DFT results

* In2O3 (Pbcn): evGW0@PBEsol calculated Eg 1.9 eV; vs expt.: In2O3 (cubic bixbyite, Ia-3): band gap = 2.9 eV (indirect)
* Li2TiSe3 (Imm2): MS2 calculated Eg 1.8 eV
* Cd2As3P (C2): GLLB-SC calculated Eg 0.7 eV
* NbW3Ru2C3 (P3m1, No. 156): r²SCAN-L calculated Eg 0.0 eV
* Sr2MnSnO6 (I4/m, No. 87), -2.4% biaxial strain parallel to (001): PBEsol+SOC calculated Eg 0.9 eV
* CaTlInBrCl3 (Cm): DD-RSH-CAM calculated Eg 5.1 eV
* MnIr (Cmmm, No. 65): DFT (PBEsol) (remark: not the ground state) calculated Eg 0.0 eV
* ordered Sr2.5Ca0.5SnO (I4/mmm, No. 139): HSE06 hybrid DFT calculated Eg 0.0 eV
* CsRbTe2 (Pmc21): DD-r²SCANH calculated Eg 2.3 eV
* La4AuGa (P4/mmm, No. 123): WC calculated Eg 0.0 eV
* zinc-blende GaN (F-43m): HSE12s calculated Eg 3.2 eV; vs expt.: band gap = 3.27 eV (zincblende, direct)
* Zr2As (I4/mmm, No. 139), P = 8 GPa: HSE06 hybrid DFT calculated Eg 0.0 eV
* Ta3Ru4Al (Cmmm, No. 65): AM05 calculated Eg 0.0 eV
* Au3GeS4 (I-42m, No. 121): SOGGA calculated Eg 0.0 eV
* Ba2P (I4/mmm, No. 139), with the lattice vectors of Ba2As: r2SCAN meta-GGA calculated Eg 0.0 eV
* thortveitite-type scandium disilicate: HSE06 hybrid DFT calculated Eg 6.4 eV